First-principles data

r²SCAN gives a Ga atom (neighbours O at 1.82, 1.84, 1.86 and 1.87 Å; nearest metal Zn at 2.98 Å; 1.94 Å from the defect) at an O vacancy (charge +2; the missing O was bonded to 1 In and 2 Ga; nearest metals Ga at 1.9 Å, Ga at 2.2 Å, In at 2.3 Å, Zn at 2.8 Å and Zn at 2.9 Å) in amorphous InGaZnO4 (remark: not checked against measurements; a learned potential made the glass; without the cell's charged background, about 0.2 eV higher per unit of positive charge; with the core hole its sign may differ) an initial-state Ga 1s binding-energy shift (relative to its element's mean in the defect-free film) of 0.09 eV and an initial-state Ga 1s binding-energy shift (relative to the same atom without the defect) of 0.53 eV.
r²SCAN gives a Ga atom (bonded to 5 O; 3.34 Å from the defect) at an O vacancy (charge +2; the missing O was bonded to 4 Ga; nearest metals Ga at 2.1 Å, Ga at 2.2 Å, Ga at 2.3 Å, Ga at 2.4 Å and Ga at 3.3 Å) in amorphous form of Ga2O3 (remark: not checked against measurements; a learned potential made the glass; without the cell's charged background, about 0.2 eV higher per unit of positive charge; with the core hole its sign may differ) an initial-state Ga 1s binding-energy shift (relative to its element's mean in the defect-free film) of 0.44 eV and an initial-state Ga 1s binding-energy shift (relative to the same atom without the defect) of 0.21 eV.
r²SCAN gives a Ga atom (bonded to 4 O; 2.25 Å from the defect) at interstitial H (charge -1; as H on metal; nearest metals Ga at 1.6 Å, Ga at 2.3 Å, Zn at 2.6 Å, Zn at 3.1 Å and Zn at 3.3 Å) in amorphous In-Ga-Zn oxide (In:Ga:Zn = 1:3:6) (remark: not checked against measurements; a learned potential made the glass; usually not the lowest form at this charge; without the cell's charged background, about 0.2 eV higher per unit of positive charge; with the core hole its sign may differ) an initial-state Ga 1s binding-energy shift (relative to its element's mean in the defect-free film) of 0.07 eV and an initial-state Ga 1s binding-energy shift (relative to the same atom without the defect) of 0.03 eV.
r²SCAN gives a Ga atom (bonded to 4 O; 2.41 Å from the defect) at an O vacancy holding one H (charge +1; as H on metal; the missing O was bonded to 3 Ga; nearest metals Ga at 1.9 Å, Ga at 2.4 Å, Ga at 2.6 Å, Ga at 3.0 Å and Zn at 3.3 Å) in amorphous gallium zinc oxide with an atomic Ga:Zn ratio of 2:1 (remark: not checked against measurements; a learned potential made the glass; includes a lasting rearrangement of the glass; without the cell's charged background, about 0.2 eV higher per unit of positive charge; with the core hole its sign may differ) an initial-state Ga 1s binding-energy shift (relative to its element's mean in the defect-free film) of -0.18 eV and an initial-state Ga 1s binding-energy shift (relative to the same atom without the defect) of 0.13 eV.
r²SCAN gives a Ga atom (bonded to 4 O; 2.79 Å from the defect) at an O vacancy (charge 0; the missing O was bonded to 2 In, 1 Ga and 1 Zn; nearest metals In at 1.6 Å, In at 2.0 Å, Zn at 2.5 Å, Ga at 2.8 Å and Zn at 3.6 Å) in a-In–Ga–Zn–O with cation ratio In:Ga:Zn = 5:1:3 (remark: not checked against measurements; a learned potential made the glass; with the core hole its sign may differ) an initial-state Ga 1s binding-energy shift (relative to its element's mean in the defect-free film) of 0.19 eV and an initial-state Ga 1s binding-energy shift (relative to the same atom without the defect) of 0.10 eV.
r²SCAN predicts that a Ga atom (bonded to 4 O; 3.41 Å from the defect) at an O vacancy (charge 0; the missing O was bonded to 2 In and 1 Ga; nearest metals Ga at 1.6 Å, In at 1.9 Å, In at 2.4 Å, Ga at 3.0 Å and Ga at 3.4 Å) in amorphous indium gallium oxide with an atomic In:Ga ratio of 1:2 (remark: not checked against measurements; a learned potential made the glass; with the core hole its sign may differ) has an initial-state Ga 1s binding-energy shift (relative to its element's mean in the defect-free film) of 0.23 eV and an initial-state Ga 1s binding-energy shift (relative to the same atom without the defect) of -0.03 eV.
r²SCAN predicts that a Ga atom (bonded to 4 O; 2.72 Å from the defect) at an O vacancy holding one H (charge +1; as H on metal; the missing O was bonded to 2 In and 1 Ga; nearest metals In at 2.0 Å, In at 2.1 Å, Ga at 2.8 Å, In at 3.1 Å and Ga at 3.2 Å) in amorphous In-Ga oxide (In:Ga = 2:1) (remark: not checked against measurements; a learned potential made the glass; includes a lasting rearrangement of the glass; without the cell's charged background, about 0.2 eV higher per unit of positive charge; with the core hole its sign may differ) has an initial-state Ga 1s binding-energy shift (relative to its element's mean in the defect-free film) of 0.37 eV and an initial-state Ga 1s binding-energy shift (relative to the same atom without the defect) of 0.27 eV.
r²SCAN predicts that a Ga atom (neighbours O at 1.82, 1.83, 1.84 and 1.89 Å; nearest metal Ga at 2.99 Å) in amorphous indium gallium oxide with an atomic In:Ga ratio of 1:1 (non-defective cell, melt-quench realization 1) (remark: not checked against measurements; a learned potential made the glass) has an initial-state Ga 1s binding-energy shift (relative to its element's mean in the defect-free film) of -0.01 eV.
r²SCAN gives a Ga atom (bonded to 4 O; 3.80 Å from the defect) at an O vacancy holding one H (charge -1; as H on metal; the missing O was bonded to 1 Ga and 3 Zn; nearest metals Ga at 1.6 Å, Zn at 1.6 Å, Ga at 2.0 Å, Ga at 3.2 Å and Ga at 3.3 Å) in a-In–Ga–Zn–O with cation ratio In:Ga:Zn = 1:3:2 (remark: not checked against measurements; a learned potential made the glass; it may ionize in a larger cell; metals trap two of the electrons, and in HSE06 such forms are almost never as stable as charge +1; without the cell's charged background, about 0.2 eV higher per unit of positive charge; with the core hole its sign may differ) an initial-state Ga 1s binding-energy shift (relative to its element's mean in the defect-free film) of 0.05 eV and an initial-state Ga 1s binding-energy shift (relative to the same atom without the defect) of -0.03 eV.
r²SCAN gives a Ga atom (neighbours O at 1.81, 1.81 and 1.90 Å; H at 1.59 Å; nearest metal Zn at 3.11 Å; 1.59 Å from the defect) at an O vacancy holding one H (charge +1; as H on metal; the missing O was bonded to 3 Ga; nearest metals Ga at 1.8 Å, Ga at 2.0 Å, Ga at 2.1 Å, Ga at 2.8 Å and Ga at 3.4 Å) in a-In–Ga–Zn–O with cation ratio In:Ga:Zn = 1:4:1 (remark: not checked against measurements; a learned potential made the glass; without the cell's charged background, about 0.2 eV higher per unit of positive charge; with the core hole its sign may differ) an initial-state Ga 1s binding-energy shift (relative to its element's mean in the defect-free film) of -0.13 eV and an initial-state Ga 1s binding-energy shift (relative to the same atom without the defect) of 0.15 eV.
r²SCAN predicts that a Ga atom (bonded to 4 O; 2.52 Å from the defect) at interstitial H (charge -1; as a hydroxyl; nearest metals Zn at 2.4 Å, Ga at 2.5 Å, Zn at 2.6 Å, Ga at 2.7 Å and Zn at 2.7 Å) in amorphous In-Ga-Zn oxide (In:Ga:Zn = 1:2:1) (remark: not checked against measurements; a learned potential made the glass; it may ionize in a larger cell; metals trap two of the electrons, and in HSE06 such forms are almost never as stable as charge +1; without the cell's charged background, about 0.2 eV higher per unit of positive charge; with the core hole its sign may differ) has an initial-state Ga 1s binding-energy shift (relative to its element's mean in the defect-free film) of -0.09 eV and an initial-state Ga 1s binding-energy shift (relative to the same atom without the defect) of -0.29 eV.
r²SCAN predicts that a Ga atom (bonded to 4 O; 2.59 Å from the defect) at an O vacancy (charge 0; the missing O was bonded to 2 In and 1 Ga; nearest metals In at 2.0 Å, In at 2.4 Å, Ga at 2.6 Å, Zn at 3.1 Å and In at 3.8 Å) in a-In–Ga–Zn–O with cation ratio In:Ga:Zn = 1:1:2 (remark: not checked against measurements; a learned potential made the glass; with the core hole its sign may differ) has an initial-state Ga 1s binding-energy shift (relative to its element's mean in the defect-free film) of 0.65 eV and an initial-state Ga 1s binding-energy shift (relative to the same atom without the defect) of 0.49 eV.
r²SCAN predicts that a Ga atom (bonded to 4 O; 3.95 Å from the defect) at an O vacancy (charge +2; the missing O was bonded to 2 In and 2 Zn; nearest metals Zn at 2.3 Å, In at 2.5 Å, Zn at 2.6 Å, In at 3.1 Å and In at 3.3 Å) in a-In–Ga–Zn–O with cation ratio In:Ga:Zn = 4:2:3 (remark: not checked against measurements; a learned potential made the glass; without the cell's charged background, about 0.2 eV higher per unit of positive charge; with the core hole its sign may differ) has an initial-state Ga 1s binding-energy shift (relative to its element's mean in the defect-free film) of 0.15 eV and an initial-state Ga 1s binding-energy shift (relative to the same atom without the defect) of 0.05 eV.
r²SCAN predicts that a Ga atom (neighbours O at 1.82, 1.82 and 1.84 Å; H at 1.61 Å; nearest metal Ga at 2.85 Å; 1.61 Å from the defect) at an O vacancy holding one H (charge +1; as H on metal; the missing O was bonded to 1 In and 2 Ga; nearest metals Ga at 1.8 Å, Ga at 2.2 Å, In at 2.3 Å, In at 3.2 Å and Ga at 3.2 Å) in amorphous indium gallium oxide with an atomic In:Ga ratio of 3:1 (remark: not checked against measurements; a learned potential made the glass; without the cell's charged background, about 0.2 eV higher per unit of positive charge; with the core hole its sign may differ) has an initial-state Ga 1s binding-energy shift (relative to its element's mean in the defect-free film) of 0.62 eV and an initial-state Ga 1s binding-energy shift (relative to the same atom without the defect) of 0.61 eV.
r²SCAN gives a Ga atom (bonded to 4 O; 2.67 Å from the defect) at interstitial H (charge -1; as H on metal; nearest metals Zn at 1.6 Å, In at 2.1 Å, Ga at 2.7 Å, In at 2.8 Å and In at 3.3 Å) in a-In–Ga–Zn–O with cation ratio In:Ga:Zn = 2:2:1 (remark: not checked against measurements; a learned potential made the glass; usually not the lowest form at this charge; includes a lasting rearrangement of the glass; without the cell's charged background, about 0.2 eV higher per unit of positive charge; with the core hole its sign may differ) an initial-state Ga 1s binding-energy shift (relative to its element's mean in the defect-free film) of 0.07 eV and an initial-state Ga 1s binding-energy shift (relative to the same atom without the defect) of -0.34 eV.
r²SCAN gives a Ga atom (bonded to 5 O; 3.25 Å from the defect) at an O vacancy holding one H (charge +1; as H on metal; the missing O was bonded to 1 In and 2 Ga; nearest metals Ga at 2.1 Å, Ga at 2.4 Å, In at 2.7 Å, Zn at 3.2 Å and Zn at 3.2 Å) in a-In–Ga–Zn–O with cation ratio In:Ga:Zn = 2:1:2 (remark: not checked against measurements; a learned potential made the glass; without the cell's charged background, about 0.2 eV higher per unit of positive charge; with the core hole its sign may differ) an initial-state Ga 1s binding-energy shift (relative to its element's mean in the defect-free film) of 0.10 eV and an initial-state Ga 1s binding-energy shift (relative to the same atom without the defect) of 0.03 eV.
r²SCAN predicts that a Ga atom (bonded to 4 O; 3.01 Å from the defect) at interstitial H (charge -1; as H on metal; nearest metals Zn at 1.7 Å, Zn at 1.8 Å, In at 2.6 Å, In at 2.9 Å and Ga at 3.0 Å) in amorphous In-Ga-Zn oxide (In:Ga:Zn = 5:1:6) (remark: not checked against measurements; a learned potential made the glass; usually not the lowest form at this charge; without the cell's charged background, about 0.2 eV higher per unit of positive charge; with the core hole its sign may differ) has an initial-state Ga 1s binding-energy shift (relative to its element's mean in the defect-free film) of 0.20 eV and an initial-state Ga 1s binding-energy shift (relative to the same atom without the defect) of 0.01 eV.
r²SCAN gives a Ga atom (bonded to 5 O; 3.34 Å from the defect) at an O vacancy holding one H (charge +1; as H on metal; the missing O was bonded to 3 Ga; nearest metals Ga at 1.8 Å, Ga at 2.2 Å, Ga at 2.4 Å, Ga at 3.3 Å and Ga at 3.5 Å) in amorphous Ga-Zn oxide (Ga:Zn = 5:1) (remark: not checked against measurements; a learned potential made the glass; without the cell's charged background, about 0.2 eV higher per unit of positive charge; with the core hole its sign may differ) an initial-state Ga 1s binding-energy shift (relative to its element's mean in the defect-free film) of 0.35 eV and an initial-state Ga 1s binding-energy shift (relative to the same atom without the defect) of 0.18 eV.
r²SCAN gives a Ga atom (bonded to 5 O; 2.62 Å from the defect) at an O vacancy holding two H (charge +2; as one H on metal and a hydroxyl; the missing O was bonded to 2 Ga and 1 Zn; nearest metals Ga at 1.8 Å, Ga at 1.9 Å, Zn at 2.1 Å, Ga at 2.5 Å and Ga at 3.7 Å) in a-In–Ga–Zn–O with cation ratio In:Ga:Zn = 2:1:1 (remark: not checked against measurements; a learned potential made the glass; without the cell's charged background, about 0.2 eV higher per unit of positive charge; with the core hole its sign may differ) an initial-state Ga 1s binding-energy shift (relative to its element's mean in the defect-free film) of 0.17 eV and an initial-state Ga 1s binding-energy shift (relative to the same atom without the defect) of 0.04 eV.
r²SCAN gives a Ga atom (bonded to 5 O; to 4 O without the defect; 3.03 Å from the defect) at an O vacancy holding two H (charge 0; as two H on metals; the missing O was bonded to 2 In, 1 Ga and 1 Zn; nearest metals In at 2.1 Å, In at 2.1 Å, Ga at 2.3 Å, Zn at 2.8 Å and Ga at 3.3 Å) in a-In–Ga–Zn–O with cation ratio In:Ga:Zn = 3:1:2 (remark: not checked against measurements; a learned potential made the glass; includes a lasting rearrangement of the glass; with the core hole its sign may differ) an initial-state Ga 1s binding-energy shift (relative to its element's mean in the defect-free film) of 0.35 eV and an initial-state Ga 1s binding-energy shift (relative to the same atom without the defect) of -0.01 eV.
r²SCAN gives a Ga atom (neighbours O at 1.82, 1.82, 1.89 and 1.89 Å; nearest metal In at 3.04 Å) in a-In–Ga–Zn–O with cation ratio In:Ga:Zn = 10:1:1 (non-defective cell, melt-quench realization 1) (remark: not checked against measurements; a learned potential made the glass) an initial-state Ga 1s binding-energy shift (relative to its element's mean in the defect-free film) of 0.44 eV.
r²SCAN gives a Ga atom (bonded to 4 O; 3.88 Å from the defect) at an O vacancy holding one H (charge -1; as H on metal; the missing O was bonded to 4 Zn; nearest metals Zn at 1.4 Å, Zn at 1.6 Å, Zn at 1.8 Å, Zn at 2.2 Å and Zn at 3.6 Å) in amorphous gallium zinc oxide with an atomic Ga:Zn ratio of 1:5 (remark: not checked against measurements; a learned potential made the glass; metals trap two of the electrons, and in HSE06 such forms are almost never as stable as charge +1; without the cell's charged background, about 0.2 eV higher per unit of positive charge; with the core hole its sign may differ) an initial-state Ga 1s binding-energy shift (relative to its element's mean in the defect-free film) of 0.09 eV and an initial-state Ga 1s binding-energy shift (relative to the same atom without the defect) of -0.04 eV.
r²SCAN predicts that a Ga atom (bonded to 4 O; 3.95 Å from the defect) at an O vacancy holding two H (charge +2; as one H on metal and a hydroxyl; the missing O was bonded to 1 In and 3 Zn; nearest metals Zn at 1.7 Å, Zn at 2.2 Å, Zn at 2.2 Å, In at 2.5 Å and Zn at 3.0 Å) in a-In–Ga–Zn–O with cation ratio In:Ga:Zn = 2:1:3 (remark: not checked against measurements; a learned potential made the glass; without the cell's charged background, about 0.2 eV higher per unit of positive charge; with the core hole its sign may differ) has an initial-state Ga 1s binding-energy shift (relative to its element's mean in the defect-free film) of 0.30 eV and an initial-state Ga 1s binding-energy shift (relative to the same atom without the defect) of -0.03 eV.
r²SCAN gives a Ga atom (bonded to 4 O; 3.05 Å from the defect) at an O vacancy holding one H (charge -1; as H on metal; the missing O was bonded to 3 Ga; nearest metals Ga at 1.6 Å, In at 1.8 Å, Ga at 2.1 Å, Ga at 3.1 Å and Ga at 3.4 Å) in amorphous indium gallium oxide with an atomic In:Ga ratio of 1:5 (remark: not checked against measurements; a learned potential made the glass; metals trap two of the electrons, and in HSE06 such forms are almost never as stable as charge +1; without the cell's charged background, about 0.2 eV higher per unit of positive charge; with the core hole its sign may differ) an initial-state Ga 1s binding-energy shift (relative to its element's mean in the defect-free film) of 0.30 eV and an initial-state Ga 1s binding-energy shift (relative to the same atom without the defect) of 0.10 eV.